According to RPBE on rescaled PBEsol geometries, the (243) facet of rhodium (Rh) in Fm-3m, cubic (off-cut from (111), not reconstructed) (remark: not checked against measurements) has a surface energy σ of 2.1 J m⁻².
According to transition-state theory on optB88-vdW//r2SCAN+rVV10, bis(cyclopentadienyl)dimethylhafnium adsorbed on a full inhibitor layer of bis(dimethylamino)dimethylsilane (bound by SiMe2(NMe2)2 + H* → SiC4H12N* + C2H7N; 2.1 per nm²) on amorphous SiO$_{2}$ surface with an OH density of 4.1 nm⁻² (1.45 nm² supercell) (remark: not checked against measurements; one patch of a glass that a learned potential made; the slab has a lower form; with estimated vibrations) has an activation energy for molecular desorption from the Arrhenius equation at 250 °C of 1.03 eV, a log10 k$_{des}$ (k$_{des}$ in s⁻¹) for desorption of the intact molecule at 150 °C of 5.5, a log10 k$_{des}$ (k$_{des}$ in s⁻¹) for desorption of the intact molecule at 250 °C of 7.8 and a log10 k$_{des}$ (k$_{des}$ in s⁻¹) for desorption of the intact molecule at 350 °C of 9.4.
At the DD-RSH-CAM level, interstitial Ta in Si2ON2 in Cmc21 (remark: a lower state may be missing; spin-orbit coupling matters here, and is left out; less sure for a partly filled d or f shell; the host's gap may be too wide; this method missed its lab check) shows a (0/1-) acceptor level above the valence band of 5.36 eV, a (0/1-) acceptor level below the conduction band of 2.75 eV, a (1-/2-) double acceptor level above the valence band of 6.57 eV, a (1-/2-) double acceptor level below the conduction band of 1.53 eV, a (2-/3-) triple acceptor level above the valence band of 7.38 eV and a (2-/3-) triple acceptor level below the conduction band of 0.72 eV.
At the ωB97X-D3(BJ) level, gaseous AsCl2(NEt2)⁺ (doublet, cation of: dichloro(diethylamino)arsine) (remark: the ion is at best metastable) shows a highest chlorine atomic spin population (Hirshfeld) of 0.05 and a spin population on the NEt₂ group from Hirshfeld partitioning of 0.93.
According to DFT-r2SCAN, a Zn atom (bonded to 4 O; 3.45 Å from the defect) at interstitial H (charge -1; as H on metal; nearest metals Zn at 1.7 Å, In at 1.7 Å, Zn at 2.5 Å, In at 3.1 Å and In at 3.3 Å) in amorphous indium gallium zinc oxide with an atomic ratio of In:Ga:Zn = 5:1:3 (remark: such values missed their lab check; a learned potential made the glass; usually not the lowest form at this charge; the sign means little, as η is near 1) has a ⁶⁷Zn quadrupole coupling C_Q (eQV_zz/h) of -10.6 MHz and an asymmetry parameter of the nuclear quadrupole interaction of 0.91.
At the transition-state theory on optB88-vdW//r2SCAN+rVV10 level, the reaction [C2H3O2]* + Hf(OtBu)4 → OtBu* + [C2H3O2]Hf(OtBu)3 (Hf(OtBu)4 = tetrakis(tert-butoxo)hafnium) at a full inhibitor layer of acetic acid (bound by AcOH + NH2* → C2H3O2* + NH3; 4.3 per nm²), less one molecule per cell, on a-Si$_{3}$N$_{4}$ with 4.3 NH$_{2}$/nm² and 4.3 NH/nm² (1.16 nm² supercell, gas pressure 10 Pa) (remark: not checked against measurements; an unconfirmed saddle; crowded by its periodic images; its edge-sharing tetrahedra may be unusually reactive; one patch of a glass that a learned potential made; the slab has a lower form; with estimated vibrations) shows a log10 of the site-normalised net rate (s⁻¹) at 150 °C, parallel reactions not considered of -27.6, a log10 of the site-normalised net rate (s⁻¹) at 250 °C, parallel reactions not considered of -23.8 and a log10 of the site-normalised net rate (s⁻¹) at 350 °C, parallel reactions not considered of -21.2.
According to scalar-relativistic r2SCAN, an isolated neutral Cr–Mn atom pair (lowest-energy electronic solution found) has a highest occupied one-electron energy level at an internuclear separation of 0.5 Å of -4.00 eV, a highest occupied one-electron energy level at an internuclear separation of 0.6 Å of -3.02 eV, a highest occupied one-electron energy level at an internuclear separation of 0.7 Å of -3.00 eV, a highest occupied one-electron energy level at an internuclear separation of 0.8 Å of -3.16 eV, a highest occupied one-electron energy level at an internuclear separation of 0.9 Å of -3.30 eV and a highest occupied one-electron energy level at an internuclear separation of 1 Å of -3.37 eV.
According to r2SCAN + T-matrix and Boltzmann transport, Pb substituting for Al in alpha-alumina (+1 charge state, 1 × 10²⁰ defects per cm³, at 300 K within the relaxation time approximation, excluding scattering by free carriers) (remark: this method missed its lab check on dopants that give free carriers; the defect's scattering is probably a little low; may not be converged in the phonon mesh) has a 50% accumulation frequency of the lattice thermal conductivity of 5.6 THz and a mean free path below which phonons carry 50% of the heat of 25 nm.